Crystal & Space group & Theory & Spin-wave stiffness constant D [meV Å²] & Exchange stiffness [pJ/m] \\
\hline
BaMo$_2$(PO$_4$)$_3$ & R$\bar{3}$c & DFT-r2SCAN & 91 & 0.71 \\
Ta$_2$Ni$_3$Si & P6$_3$/mmc & DFT-r2SCAN & 821 & 12 \\